crystal, case, theory, remark, "overall free-energy barrier ΔG‡ (25 °C, largest climb from the reactants or any earlier minimum) [kJ/mol]", log10 of the Eyring rate constant per bond (s⁻¹) at 25 °C and 1 M etchant
"Si–O bond scission in aqueous Si(OSiH₃)₂(OH)-OSiH₃, a molecular model of SiO₂, by H2O with the aid of NH₃", "microsolvated by 3 extra waters, 1 mol/L etchant, associative route", r²SCAN-D4/SMD//B3LYP-D4, this method missed its lab check, 48.8, 4.2